{"formula": "Ba2PtAu", "sg": "Amm2, #38", "case": "external pressure of 6 GPa", "xc": "HSE06", "lowest optical-branch frequency at the BZ center (negative for an imaginary mode) [1/cm]": 56.94}
{"formula": "Mg3ZnTi2O8", "sg": "R-3m", "xc": "HSE06", "theoretical smallest direct gap [eV]": 5.665}
{"formula": "LaCoAgSi2", "sg": "F222, #22", "xc": "HSE06", "theoretical band gap [eV]": 0.00}
{"formula": "Ba6Na2CdIn3", "sg": "Immm, #71", "xc": "r2SCAN", "remark": "doubtful: it includes the strain energy of another functional's geometry", "enthalpy of formation [eV per atom]": -0.35}
{"formula": "In2GaPSb2", "sg": "P3m1, #156", "xc": "WC", "remark": "doubtful: it includes the strain energy of another functional's geometry", "enthalpy of formation [eV per atom]": -0.10}
{"formula": "Li2IrIn", "sg": "F-43m, #216", "xc": "PBEsol", "enthalpy of formation [eV per atom]": -0.25}
{"formula": "Ga3AlSbAs3", "sg": "Pm, #6", "xc": "PET-OMat-S (machine-learned potential)", "polycrystalline longitudinal elastic wave velocity v_l [km s⁻¹]": 4.590, "aggregate shear-wave velocity V_S [km s⁻¹]": 2.699, "θ_D from elastic constants [K]": 303.7}
{"formula": "VWO2", "sg": "R-3m, #166", "xc": "AM05", "V/N [Å3/atom]": 10.4}